Task: estimate the DFT-r2SCAN result for Ca2 Pb1 Pd2 (Fdd2, orthorhombic) (spin polarization neglected).
Answer: volume 24 Å3/atom

Task: estimate the DFT-r2SCAN result for a (010)-oriented clinopyroxene SrMnGe2O6 surface.
Answer: surface energy γ 0.8 J m-2

Q: What does DFT-r2SCAN give for Cu4 Fe1 Se4 (I-42m, tetragonal)?
A: The maximum on-site magnetic moment is 3.31 Bohr magnetons, the spontaneous magnetization is 0.27 T, the abs((N_↑ − N_↓)/(N_↑ + N_↓)) at E_F is 100 % and the min(E_non-FM) − E_FM is 31 meV per magnetic atom.

Task: estimate the DFT-r2SCAN result for interstitial O in SrAl2O4 (P63).
Answer: binding energy of an extra oxygen atom to the host lattice -1.09 eV, volume change on inserting one O atom 7.9 Å^3 and change in total magnetic moment of the cell on adding one O atom 0.00 Bohr magnetons